Calculated properties

Crystal, Symmetry, System, Theory, Remark, Result
a-InGaZnO₄ (cooling rate 3 K/ps), -, "O atom (bonded to 2 In, 1 Ga and 1 Zn; to 1 In, 1 Ga and 1 Zn without the defect; 2.49 Å from the defect) at interstitial H (charge -1; as H on metal; nearest metals Ga at 1.6 Å, Zn at 2.0 Å, Zn at 2.4 Å, Ga at 3.1 Å and Zn at 3.1 Å)", LAK on r2SCAN geometries, such values missed their lab check; a learned potential made the glass; usually not the lowest form at this charge, ¹⁷O quadrupole coupling C_Q (eQV_zz/h) 1.61 MHz
gas-phase dissociative ionization e⁻ + Mo(CO)4(SMe2) → Mo(CO)3(SMe2) + CO⁺ + 2 e⁻, -, -, PBE0-D3(BJ)//ωB97X-D3(BJ), not checked against measurements, thermodynamic threshold (T = 0 K) 15.73 eV
gaseous Rh(EtCp)⁻, -, "quartet, anion of: (ethylcyclopentadienyl)rhodium", ωB97M-V//ωB97X-D3(BJ), "the doublet is spin-contaminated, so the true gap may differ much", relative electronic energy of the doublet state (quartet = 0) 0.25 eV
"SiH3(NMe2) adsorbed on Si(110), with one H on each top Si atom", -, "molecular adsorption, coverage 0.80 nm⁻²", ωB97M-V//r2SCAN+rVV10, not checked against measurements, adsorption energy (negative if bound) -0.44 eV
W(110) (clean surface), -, "C atom (in C2H5; bonded to 3 H and C, and to W of the surface) of reacted GaEt3 (split into C4H10Ga (on W) and C2H5 (on W)), surface concentration Γ = 0.88 nm⁻²", RPBE ΔSCF on r2SCAN+rVV10 geometries, not checked against measurements; other products may be lower, "shift in carbon 1s binding energy from that of C bonded to 3 H and C in triethylgallium (TEG) vapor, once the pre-adsorption surface work function is added -0.30 eV"
the aqueous equilibrium [Zn(H2O)6]²⁺ + NCS⁻ ⇌ [Zn(NCS)(H2O)5]⁺ + H2O, -, "ligand, in any protonation state: thiocyanate", r2SCAN-D4/SMD//B3LYP-D4 with no outer waters, the same calculation in ωB97M-V/SMD missed its lab check; the method's mean absolute error on like measurements is 8.8 log units, log K for binding at 25 °C 6.0
hydroxylated anatase TiO₂(001) with 4.7 terminal OH/nm² after adsorption of 6.2 HCl/nm², -, lateral cell area of 1.28 nm², r2SCAN+rVV10, -, "initial mean Bader charge on lifted surface O with 2 bonds to added H -1.17 e; ⟨q_Bader⟩ after modification, lifted surface O bonded to 2 added H -1.21 e"
amorphous indium zinc oxide with an atomic In:Zn ratio of 5:1, -, "In atom (bonded to 5 O; 2.82 Å from the defect) at an O vacancy (charge +2; the missing O was bonded to 4 In; nearest metals In at 2.1 Å, In at 2.2 Å, In at 2.4 Å, In at 2.8 Å and In at 3.6 Å)", HSE06 on r2SCAN geometries, "such values missed their lab check, which had only other elements; a learned potential made the glass; the sign means little, as η is near 1", ¹¹⁵In nuclear quadrupole coupling constant (C_Q) 87 MHz
non-crystalline Ga₂O₃, -, "Ga atom (bonded to 4 O; 3.59 Å from the defect) at an O vacancy (charge 0; the missing O was bonded to 3 Ga; nearest metals Ga at 1.4 Å, Ga at 1.5 Å, Ga at 2.3 Å, Ga at 3.2 Å and Ga at 3.6 Å)", r²SCAN, such values missed their lab check; a learned potential made the glass, ⁷¹Ga QCC (C_Q) -13.3 MHz; η (EFG) 0.66
In atom dissolved interstitially in amorphous SiO₂, -, "charge state +1, averaged over cells", PBEsol on r2SCAN geometries, the same calculation in r2SCAN missed its lab check; a learned potential made the glass, migration barrier over 10 Å from the lowest-energy site 0.76 eV
N(Si)2 dangling-bond defect near the interfaces of Si₃N₄ with the polar faces of Al₀.₂₅Ga₀.₇₅N, -, "2.7 Å into the amorphous Si3N4 from interface 1, the metal face, (0001), of Al0.25Ga0.75N against Si3N4, total charge 0, reaction: N• + H2 → N-H + H", LC-ωPBE, "one path at one site in one model; the dangling bond's spin starts on another atom; the released atom ends up bonded, not free; more than one step, with one saddle converged; not checked against measurements", energy at the top of the minimum-energy path relative to the unreacted neutral dangling bond and isolated H₂ 1.30 eV
substitutional silicon on the carbon site in the vicinity of the polar-face 4H-SiC/SiO₂ interface, -, "SiO₂ on silicon-face (0001) 4H-SiC, site in the SiC 1.1 Å away from interface 1, with 4 nearest-neighbour Si", HSE06, one site in one model; this method missed its lab check, "defect level (+1/0) above E_V of 4H-SiC 0.15 eV; E_C − ε(+1/0) of 4H-SiC 2.98 eV; +1/0 trap level above the valence band edge of amorphous SiO₂ 2.32 eV; E_c − E(+1/0), amorphous SiO₂ 5.15 eV"
surface-hydroxylated m-HfO₂(-111) (2.3 OH_t and 2.3 OH_br per nm²), -, "C atom (in C9H17HfN2O3; bonded to 3 H and N; one of 4 alike) of the adsorbed product of the step O-Hf(C5H5)(NMe2)2* + O3 → O-Hf(NMe2)2(C5H5O3)* (earlier: HfCp(NMe2)3 binds at O-H and loses NMe2 as HNMe2), surface concentration Γ = 0.76 nm⁻²", r2SCAN+rVV10, the product may have lower forms, carbon–hydrogen bond length 1.09 Å; carbon–nitrogen bond length 1.48 Å; z − z(top heavy atom of the adsorbate-free surface) 1.2 Å
an isolated pair of neutral Ba and La atoms, -, "lowest electronic state found, head-on collision, by centre-of-mass energy", scalar-relativistic ωB97M-V, not checked against measurements, distance of closest approach at 1000 eV 0.751 Å; distance of closest approach at 3000 eV 0.538 Å
methylated a-SiO₂ (SiOCH model) with 2.8 Si-CH₃ and 1.4 OH per nm², -, "reaction O-H* + Al(iBu)3 → O-Al(iBu)2* + isobutane (Al(iBu)3 = triisobutylaluminium), lateral cell area: 1.45 nm²", r2SCAN+rVV10, one patch of a glass that a learned potential made; the slab may have a lower form, "r(Al–O) for the bond formed, product structure 1.71 Å"
8-layer stack of BN in Ab Bc Ca Ab Bc Ca Ab Bc stacking, -, "sites labeled bottom to top, uppercase for anions and lowercase for cations", r2SCAN+rVV10, -, interplanar spacing across the van der Waals gap between layers 1 and 2 from the bottom 3.277 Å; interplanar spacing across the van der Waals gap between layers 2 and 3 from the bottom 3.263 Å; interplanar spacing across the van der Waals gap between layers 3 and 4 from the bottom 3.260 Å; interplanar spacing across the van der Waals gap between layers 4 and 5 from the bottom 3.259 Å; interplanar spacing across the van der Waals gap between layers 5 and 6 from the bottom 3.260 Å; interplanar spacing across the van der Waals gap between layers 6 and 7 from the bottom 3.263 Å
the gas-phase dissociative ionization e⁻ + NiH(acac) → Ni(acac)⁺ + H + 2 e⁻, -, acac: acetylacetonato, B2GP-PLYP-D3(BJ)//ωB97X-D3(BJ), not checked against measurements, thermodynamic threshold (T = 0 K) 9.50 eV
pristine wurtzite ZnO(10-10), -, "reaction Zn* + 2 HCl(g) + THF(g) → Zn vacancy holding 2 H + ZnCl2(THF)(g) at a top Zn atom (originally bonded to 3 O), lateral cell area of 1.34 nm²", ωB97M-V//r2SCAN+rVV10, not checked against measurements, "overall reaction energy, normalized per atom removed -2.06 eV"
amorphous In-Ga-Zn oxide (In:Ga:Zn = 1:2:1), -, "In atom (bonded to 5 O; to 6 O without the defect; 2.39 Å from the defect) at an O vacancy (charge +2; the missing O was bonded to 1 In and 2 Ga; nearest metals Ga at 2.1 Å, In at 2.4 Å, Ga at 2.5 Å, Ga at 3.2 Å and Ga at 3.4 Å)", LAK on r2SCAN geometries, "such values missed their lab check, which had only other elements; a learned potential made the glass", ¹¹⁵In nuclear quadrupole coupling constant (C_Q) 131 MHz
an O vacancy in amorphous In-Ga oxide (In:Ga = 2:1), -, "180-atom sample no. 6, Fermi level at the conduction band minimum, against ½O2", r²SCAN, a learned potential made the glass; not checked against measurements, formation energy at the most stable site in charge state 0 2.49 eV
cobalt–niobium neutral-atom pair in isolation, -, "state: lowest found, energy reference: free atoms", scalar-relativistic Hartree-Fock, not checked against measurements, interatomic potential energy U(r) at r = 0.25 Å 11216.1 eV; interatomic potential energy U(r) at r = 0.3 Å 7272.0 eV; interatomic potential energy U(r) at r = 0.35 Å 4852.9 eV; interatomic potential energy U(r) at r = 0.4 Å 3386.3 eV; interatomic potential energy U(r) at r = 0.45 Å 2418.7 eV; interatomic potential energy U(r) at r = 0.5 Å 1764.7 eV
bare Co(0001) slab, -, "reaction HfCp(NMe2)3 → Hf(NMe2)3* + C5H5* (HfCp(NMe2)3 = (cyclopentadienyl)tris(dimethylamido)hafnium), lateral cell area: 0.84 nm²", r2SCAN+rVV10, "this method missed its lab check on barriers; from a constrained structure, not a true saddle", E_TS − E(separated reactants) -0.99 eV
alpha-Al₂O₃, #167, "defect pair of C incorporated on the Al sublattice and Mg incorporated on the Al sublattice, charge 0, atom: Mg with 6 O at 1.93 to 2.09 Å, part of the defect", r²SCAN, -, ground-state partial charge on magnesium from Bader analysis 1.66 e
Si₀.₅Ge₀.₅(100)-(2×1):Cl (1 Cl per dimer atom), -, "reaction Cl* + Ge2H6 → H* + GeH2(GeH3)Cl, lateral cell area: 1.22 nm²", rev-vdW-DF2//r2SCAN+rVV10, r2SCAN+rVV10 missed its lab check on barriers; a lower path may exist; one random arrangement of the alloy, E_TS − E(separated reactants) 1.04 eV
inward diffusion of H at the Co/Si-terminated CoSi2(110) surface, -, "1.2 H atoms/nm², from its most stable site on the surface to that up to 2.15 Å deep", RPBE on rescaled rev-vdW-DF2 geometries, not checked against measurements, zero-point-exclusive overall barrier height 1.07 eV
gas-phase dissociative ionization e⁻ + GaBr3(thf) → GaBr2(thf) + Br⁺ + 2 e⁻, -, thf: tetrahydrofuran, r2SCAN-D4//ωB97X-D3(BJ), not checked against measurements, thermodynamic threshold (T = 0 K) 15.62 eV
technetium–lanthanum neutral-atom pair in isolation, -, "spin-polarized (unrestricted), lowest state found", scalar-relativistic r2SCAN, -, ⟨S²⟩ at 0.35 Å 0.00; ⟨S²⟩ at 0.4 Å 0.00; ⟨S²⟩ at 0.45 Å 0.00; ⟨S²⟩ at 0.5 Å 0.00; ⟨S²⟩ at 0.6 Å 12; ⟨S²⟩ at 0.7 Å 1.01
bare Ru(0001) slab, -, "reaction RuO4 → RuO3* + O* at a full inhibitor layer of trimethylamine (bound by NMe3 → C3H8N* + ½ H2; 3.2 per nm²), less one molecule per cell,, lateral cell area: 1.57 nm²", rev-vdW-DF2//r2SCAN+rVV10, not checked against measurements; an unconfirmed saddle, "E_TS − E(separated reactants) -4.62 eV; change in transition-state energy on inhibition, inhibited minus uninhibited, most favourable site on each surface -0.08 eV"
amorphous In-Ga-Zn-O (In:Ga:Zn = 1:1:2), -, "O atom (bonded to 1 Ga and 2 Zn; 3.24 Å from the defect) at an O vacancy holding one H (charge +1; as H on metal; the missing O was bonded to 2 In and 2 Zn; nearest metals Zn at 1.9 Å, In at 2.1 Å, In at 2.5 Å, Zn at 3.0 Å and Ga at 3.4 Å)", HSE06 on r2SCAN geometries, such values missed their lab check; a learned potential made the glass, ¹⁷O quadrupole coupling C_Q (eQV_zz/h) 3.62 MHz
gaseous HfCl3(NH3), -, name: amminetrichlorohafnium, binary-encounter-Bethe (BEB) theory on Hartree-Fock orbitals with an ωB97M-V threshold, not checked against measurements; Hartree-Fock's electronic state may differ from DFT's, peak total electron-impact ionisation cross-section 16.5 Å²; position of the maximum in the electron ionisation cross-section 70 eV
N₂H₄* + Br* → NH₂NH* + HBr* over Mo(110) at an Br precoverage of 3.6 per nm², -, simulation cell of 1.12 nm² in the surface plane, rev-vdW-DF2, this method missed its lab check on clean surfaces' barriers; the clean surface's value is doubtful, "ΔΔE_TS (covered − clean, each vs. gas phase) 0.36 eV"
GaAs, #216, "Ga substituting for As at an undissociated screw dislocation, Burgers vector 1/2⟨110⟩, line along ⟨110⟩, core structure: glide set, reconstructed with a double period, one defect per 16.0 Å of line", r²SCAN, this method missed its lab check in Si, "defect–dislocation interaction energy, attraction counted as positive, Fermi energy 0.14 eV above the valence band edge 1.59 eV; defect–dislocation interaction energy, attraction counted as positive, Fermi energy 0.79 eV above the valence band edge 1.13 eV"